DFT results

Calculations on La on Hf's site next to Y on Hf's site in HfSiO4 (space group I41/amd) (charge 0, spin 1, about C1 symmetry, nucleus: O with 1 Si at 1.65 Å and 1 Hf at 2.09 Å, with the most spin) with DD-PBE0 on HSE06 geometries (remark: the defect's images may have set the spin's place) yield a ¹⁷O A_iso of -28.4 MHz, an electron–nuclear dipolar coupling constant T for ¹⁷O (A∥ = A_iso + 2T) of -46.9 MHz, a ¹⁷O nuclear quadrupole coupling e²Qq/h of -9.55 MHz and an atomic spin population (Voronoi partitioning) of 0.572 electrons.

With DFT (PBEsol), we obtain for the band of the scissor of CH2 bonded to C and N (mixed with the antisymmetric deformation of CH3 bonded to C; 3 modes per cell) at the reacting site after the step Si-H* + Hf(NEt2)4 → Si-Hf(NEt2)3* + HNEt2 on H–Si(100)(2×1) with one Si–H bond per dimer atom (cell area 1.2 nm²) (remark: the product may have lower forms) a harmonic band position averaged over modes with intensities as weights of 1430 1/cm.

Calculations on Pb_Ga in free-standing monolayer GaS with HSE06 hybrid DFT (remark: such values missed their lab check) yield an E(+/0) - E_VBM of 1.73 eV, an E_CBM - E(+/0) of 1.51 eV, a charge-state transition energy E(+1/0) on the absolute vacuum scale of -5.05 eV, an E(0/-) - E_VBM of 2.25 eV, an E_CBM - E(0/-) of 0.99 eV and a charge-state transition energy E(0/-1) on the absolute vacuum scale of -4.53 eV.

Calculations on Ga1 Sb1 (space group #216) (strained along the (110) plane normal, no lateral cell relaxation) with r2SCAN meta-GGA yield an interatomic distance of the most elongated Ga-Sb neighbor pair at 15% strain in tension of 2.888 Å, an interatomic distance of the most elongated Ga-Sb neighbor pair at 18% strain in tension of 2.941 Å, an interatomic distance of the most elongated Ga-Sb neighbor pair at 21% strain in tension of 2.995 Å, an interatomic distance of the most elongated Ga-Sb neighbor pair at 24% strain in tension of 3.056 Å, an interatomic distance of the most elongated Ga-Sb neighbor pair at 27% strain in tension of 3.115 Å and an interatomic distance of the most elongated Ga-Sb neighbor pair at 30% strain in tension of 3.183 Å.

With HSE06 hybrid DFT, we obtain for a complex of substitutional Be on the Al site and substitutional Sc on the Al site in Al1 N1 (charge +1, spin 1, about C1 symmetry, nucleus: Sc with 4 N at 2.02 to 2.14 Å, part of the defect, 3.77 Å from the atom with the most spin) (remark: transition-metal guests' couplings missed their lab check) a ⁴⁵Sc principal hyperfine coupling constant (smallest in magnitude) of 22.8 MHz, a middle-magnitude principal ⁴⁵Sc HFCC of 23.7 MHz, a largest-magnitude principal value of the ⁴⁵Sc hyperfine tensor of 64.2 MHz and a core contribution to the ⁴⁵Sc Fermi contact term of -4.34 MHz.

With rev-vdW-DF2, we obtain for CH3 on Al/Sc-terminated Al3Sc(111) with 5.2 preadsorbed I atoms/nm² (surface cell area 1.16 nm²) a minimum bond length from adsorbed-species carbon to surface aluminum of 2.08 Å, a minimum bond length from adsorbed-species carbon to surface scandium of 2.60 Å, a minimum bond length from adsorbed-species hydrogen to surface scandium of 2.29 Å and a d_max(C-H) within the adsorbate of 1.11 Å.

Calculations on Ag-for-Mo substitution in a freestanding 2H-phase MoTe2 monolayer with rev-vdW-DF2 yield a ground-state charge for electron chemical potential at midgap of 0.00 e.

With r2SCAN+rVV10, we obtain for a shorted metal-ferroelectric-metal structure of Pca2_1 Hf0.5Zr0.5O2(001) with Ti-terminated TiN(111) as top and bottom electrodes (t = 8 cation planes, cation-ordered alloy, rock-salt TiN strained to lattice-match the film, sharp single-domain model, P measured from the cubic fluorite phase, Al substituted for the electrode metal in its first plane at the top interface, P directed toward the top interface) (remark: not checked against measurements; the film became distorted at an interface) an out-of-plane electric field in the film (negative when opposite to the polarization) of -4.1 MV/cm.

With HSE06 hybrid DFT, we obtain for substitutional Os on the Ti site in rutile (TiO2) (charge +2, spin 1, about C2h symmetry, nucleus: Ti with 6 O at 1.90 to 2.10 Å, 3.65 Å from the atom with the most spin, mean of 2 alike) (remark: hardly checked against measurements for such a metal) a ⁴⁷Ti Fermi contact term a_iso of -1.59 MHz and a ⁴⁷Ti anisotropic hyperfine coupling b (A∥ = a + 2b) of -0.28 MHz.

Calculations on the etch step (*N)(*O)2Si(OH) + H2O(g) + H2O(g) → (*N)(*O)Si(OH)2 + *OH + H2O(g) (H2O breaking the Si-O back bond, with a second H2O as the proton's relay) on Si2N2O (amorphous, surface groups per nm²: 1.7 NH2, 3.4 OH, 3.4 NH) (Si site, reactant r(Si-O) = 1.62, 1.63, 1.63 Å and r(Si-N) = 1.71 Å, rupture of the 1.63 Å bond, A_cell = 1.18 nm²) with RPBE//r2SCAN+rVV10 (remark: r2SCAN+rVV10 missed its lab check on barriers; a better way to the gas may need less; its edge-sharing tetrahedra may be unusually reactive; one patch of a glass that a learned potential made; one site of one small amorphous model; the surface is metastable, as it has a lower form) yield an overall energy barrier (largest increase from any state to a subsequent one, including desorption) of 1.28 eV.

With HSE06 hybrid DFT, we obtain for Au on Hf's site in HfZrO4 (space group Pc) (polar orthorhombic phase, Hf and Zr in alternate (001) planes, charge -2, spin 1/2, about C1 symmetry, nucleus: O with 2 Zr at 2.10 to 2.30 Å and 2 Hf at 2.15 to 2.23 Å, 4.46 Å from the atom with the most spin) a ¹⁷O A_iso of -3.71 MHz, an electron–nuclear dipolar coupling constant T for ¹⁷O (A∥ = A_iso + 2T) of -1.42 MHz, a ¹⁷O nuclear quadrupole coupling e²Qq/h of -1.43 MHz, a quadrupolar asymmetry parameter ηQ of 0.14, an atomic spin population (Voronoi partitioning) of 0.008 electrons and a p-orbital spin population in the atom's PAW sphere of 0.006 electrons.

With r2SCAN meta-GGA, we obtain for substitutional La on the W site in N1 W1 (space group #221) (remark: not checked against measurements) a La impurity formation energy, referenced to bulk La and bulk W of 4.18 eV.